YSc2Al2N5 [Immm] was studied in TPSS (remark: doubtful: it includes the strain energy of another functional's geometry), where its energy relative to the composition-weighted average of YSc4N5 and YAl4N5 in their Immm forms equals 104.4 meV/atom.